Computed values

Crystal & Space group & Case & Method & Volume per atom [A^3/atom] \\
\hline
V4C3N & Pm-3m, #221 & - & PET-OMat-S (machine-learned potential) & 9.0 \\
ordered KGaS0.25Se1.75 & P3m1, #156 & at 2 GPa & PBE+D3(BJ) & 27.0 \\
YInAlN3 & I4mm & at 5 GPa & DFT-PBEsol & 11.7 \\
MgFeGaO4 & Ccc2, #37 & - & PBE+U & 13.5 \\
Ge2Ga2Te5 & P-3m1, #164 & -2% biaxial strain in the (0001) plane & DFT (LDA) & 25.3 \\
Ni2Ge & P63/mmc & - & SevenNet-0 (machine-learned potential) & 11.9 \\
Re3Mn3Pt2 & Amm2 & - & PET-OMat-S (machine-learned potential) & 13.6 \\
YSc6InN8 & Pmm2, #25 & - & MACE-MPA-0 (machine-learned potential) & 12.1 \\